Calculated properties

[r²SCAN] orthorhombic Co2 Nb1 Sc2 (space group Immm, No. 71): shear modulus = 40.7 GPa, elastic modulus (E) = 109 GPa, transverse contraction ratio = 0.34, density = 5.92 g/cm3, hydrostatic bulk modulus = 111 GPa, A_U = 0.88